Calculated properties

According to r2SCAN molecular dynamics, the recoil ejection of Cl from the surface of 2×1 reconstructed (100) face of silicon with one OH and one hydrogen per dimer in a same-side arrangement along the row, after 2.5 OH groups per square nanometer are swapped for chlorine (kick along the outward normal to the Cl atom, which has 1 Cl-Si bond to the surface and lies 0.16 Å below the highest atom, 1.18 nm² cell at 0 K, one trajectory after a recoil of 5.048 eV) has a PE gain (t = 10.3 fs) of 0.92 eV, a PE gain (t = 22.3 fs) of 2.07 eV, a PE gain (t = 35.8 fs) of 2.98 eV, a PE gain (t = 55.3 fs) of 3.78 eV and a PE gain (t = 77.8 fs) of 4.08 eV.